Calculated properties

[HSE06-D3//r²SCAN+rVV10] SiCl₄/α-Al₂O₃(0001) adsorption system, bare surface, coverage 0.73 per nm², reacted: split into SiCl3 (on Al and O) and Cl (on Al), 1 Si-Cl bond opened (remark: not checked against measurements; other products may be lower): energy of reactive adsorption from the gas phase, negative for exothermic adsorption = -2.48 eV
[r²SCAN ΔSCF on r²SCAN+rVV10 geometries] gaseous chlorodiethylaluminium (AlEt2Cl), C atom (bonded to 3 H and C; one of 2 alike), free molecule (remark: its lab check passed, but lacked some of these elements): vacuum-referenced C 1s core-level binding energy calibrated against one experimental peak = 290.53 eV, shift in C 1s core ionisation energy relative to carbon attached to 4 H in CH₄ gas = -0.31 eV, C 1s initial-state shift vs. C bound to 4 H in CH₄(g) = 0.34 eV, C 1s BE shift due to final-state effects, referenced to C with 4 bonded H neighbors in CH₄ vapor = -0.65 eV
[r²SCAN+rVV10] (0001)-oriented β-Si₃N₄ covered by NH₂ and NH species at respective areal densities of 6.0 and 6.0 per nm², etch step (*N)SiF3 + MeOH(g) → *NH + SiF3(OCH3)(g) (MeOH breaking the last Si-N back bond; once the site has reacted with 2 HF; the site also has a dative bond), 1.50 nm² slab model (remark: the reference surface relaxed to a lower form): post-reaction outward dipole of the simulation cell minus that of the pre-reaction surface (any gas-phase product excluded) = 0.58 e Å
[HSE06+rVV10 on r²SCAN+rVV10 geometries] one Fe atom on a free-standing trigonal-prismatic (1H) WS₂ monolayer missing two adjacent S atoms from its upper face (remark: not checked against measurements): energy barrier for penetration through the sheet from above, measured from the landing site = 4.03 eV, bottom-to-top penetration barrier (E_b) from the as-landed adsorbed state = 2.41 eV
[PBEsol] NbOI₂-structured monolayer NbOCl₂, at +4% strain along the metal-oxygen chain axis with the other axis held, relaxed from a polar start (remark: not checked against measurements): lattice constant along the metal-oxygen chain axis = 4.023 Å, lattice constant along the halogen-bridged axis = 6.650 Å, vertical distance between the topmost and bottommost atoms = 3.84 Å, metal dimerization (long minus short metal-metal distance across the halogen bridges) = 0.787 Å, in-plane component of the 2D polarization = 242 pC/m, cation effective charge over the full polar displacement = 8.6 e
[ωB97X-D3(BJ)] gaseous Fe(CO)3(CNMe)⁺, doublet, cation of: tricarbonyl(methyl isocyanide)iron (remark: a ground state's spin is unsure): Hirshfeld charge on Fe = 0.16 e, minimum Hirshfeld fragment charge of one carbonyl ligand = 0.15 e, most positive stockholder (Hirshfeld) charge on a single carbon monoxide ligand = 0.17 e, Hirshfeld charge on the methyl isocyanide ligand = 0.35 e, Hirshfeld spin density on Fe = 1.08, lowest net spin N_α − N_β on one CO ligand (Hirshfeld partitioning) = -0.03
[r²SCAN + T-matrix and Boltzmann transport] monoclinic Ga₂O₃, P_O, P off-center from the threefold O site adjoining two tetrahedrally coordinated Ga, charge state -1, at 1×10²⁰ defects cm⁻³, direction-averaged, excluding scattering by free carriers (remark: this method missed its lab check on dopants that give free carriers; the defect's scattering is probably a little low; probably a little high, from the phonon mesh): reduction in lattice thermal conductivity at 300 K = 24 %, extra thermal resistivity at T = 300 K = 17 m K/kW
[LC-ωPBE-D3(BJ)/SMD//B3LYP-D4 with no outer waters and a literature proton hydration energy] the aqueous equilibrium [Ni(OH)2(H2O)4]⁺ ⇌ [Ni(OH)3(H2O)3] + H⁺ (remark: the same calculation in ωB97M-V/SMD missed its lab check; the method's mean absolute error on like measurements is 4.1 log units): acid ionization constant (pK_a) at 25 °C = 6.3
[transition-state theory on optB88-vdW//r²SCAN+rVV10] a-SiO₂ (4.1 OH/nm²), reaction O-H* + SiMe2(NMe2)2 → O-SiMe2(NMe2)* + HNMe2 (SiMe2(NMe2)2 = bis(dimethylamino)dimethylsilane), cell footprint 1.45 nm², gas pressure set to 10 Pa (remark: not checked against measurements; one patch of a glass that a learned potential made; the slab has a lower form): log10 k_des (k_des in s⁻¹) for the gaseous product at 250 °C = 12.4
[PBEsol] Cu (Fm-3m), adsorbed atomic F on the (111) surface, unreconstructed, with the A step (close-packed, with a square microfacet), on the vicinal (557) surface with terraces 12.4 Å wide, one F per 7.6 Å of step, with F in the terrace's middle, in an hcp hollow, bonded to 3 Cu of the terrace (remark: not checked against measurements): relative energy ΔE with respect to the most favorable terrace site = 0.05 eV
[r2SCAN] peroxide-type STH defect (q = +2) in a-InGaZnO₄, charge +2, as a peroxide ion, with O bonded to Ga at 1.99 Å, In at 2.40 Å, and O bonded to Ga at 1.92 Å, Zn at 2.12 Å, Zn at 2.41 Å (remark: a learned potential made the glass; the holes would rather be in the valence band): r(O–O) = 1.505 Å, ω_max of the defect (harmonic, host fixed) = 837 1/cm, average Bader charge of those O atoms = -0.71 e
[r2SCAN] diffusive transport of fluorine along the Σ3[1-10](112) symmetric tilt GB in tungsten (bcc) (remark: this method missed its lab check): fluorine interstitial migration energy in the [1-10] direction = 1.06 eV, fluorine interstitial migration energy in the [11-1] direction = 0.96 eV
[r2SCAN] Al₃Nb (I4/mmm), Nb on Al's site paired with one Al vacancy, D0_22 structure (remark: not checked against measurements; uses lower magnetic states in which it wasn't relaxed): pairing energy (Al vacancy and Nb on Al's site, > 0 is attractive) = 0.39 eV
[optB88-vdW//rev-vdW-DF2] reaction AlBr* → Al* + Br* on Al-terminated γ-TiAl(110) (remark: the same calculation in rev-vdW-DF2 missed its lab check): intrinsic activation energy of the surface step, from the adsorbed reactant = 0.86 eV, E_a,app (from the gas-phase reactant) = -1.43 eV
[B2GP-PLYP-D3(BJ)//ωB97X-D3(BJ)] gaseous Pd(hfac), name: (hexafluoroacetylacetonato)palladium (remark: not checked against measurements): vertical ionization potential = 9.47 eV, IE_ad = 8.83 eV, VEA = 1.72 eV, adiabatic electron affinity E_ea = 1.93 eV, VDE (anion) = 2.77 eV
[r2SCAN] C40 VSi2 (P6222) (remark: not checked against measurements): Fermi surface area (both spin channels included) = 17.4 Å⁻², average carrier speed at the Fermi level = 2.87 ×10⁵ m/s, g(E_F), electronic density of states per atom at the Fermi level = 0.646 states/(eV atom)